When monoclinic Co2Pt3Ni4 (100) in C2/m (10.4 Å film) is calculated with HSE, the work function is 4.32 eV. When a Ta(Pb) center in galena (lead sulfide) (1 in 16) is calculated with LAK (remark: doubtful: the moment doesn't fit the electron count, so bands are partly filled on this k-mesh), the net spin moment of the cell is 1.759 μB and the largest spin moment on one atom is 1.125 μB.